Ni3GeSe2S2 (space group C2, monoclinic)
functional: r2SCAN
average on-site IFC (Ni): 112 N/m
average on-site IFC (Ge): 179 N/m
average on-site IFC (Se): 143 N/m
average on-site IFC (S): 161 N/m